A (11$\bar{2}$0)-oriented surface of trigonal Cd1 S1 Te2 Zn2 in P3m1, #156 (4.2 Å thick film) was studied in DFT-PBEsol, where its computed smallest direct gap equals 2.260 eV.